Computed values

- hexagonal YPt2Sn (P6_3/mmc), +3% [1-100] uniaxial strain: PET-OMAD-S (machine-learned potential) strain-induced change in total energy 7.246 meV atom⁻¹, tension-positive uniaxial stress 3.700 GPa
- BaCr2O5 (Pmmn), +4.5% uniaxial strain along [001]: MACE-MPA-0 (machine-learned potential) (remark: doubtful: this method may have relaxed the cell to another structure than the given one) strain-induced change in total energy 1.262 meV atom⁻¹, tension-positive uniaxial stress 0.788 GPa